With WC, we obtain for monoclinic CaMg2Tl4Al2 (C2/m) a heat of formation of -0.06 eV/atom. Calculations on hexagonal K2NaBi (P63/mmc) with MS0 (remark: doubtful: it includes the strain energy of another functional's geometry) yield a heat of formation of -0.41 eV/atom. With BEEF-vdW, we obtain for monoclinic MgFeF4 (C2/c) (remark: doubtful: it includes the strain energy of another functional's geometry) a heat of formation of -2.81 eV/atom. Calculations on monoclinic Sr2PbSnO6 (P21/c) with MACE-MPA-0+D3(BJ) (machine-learned potential) yield a heat of formation of -2.25 eV/atom.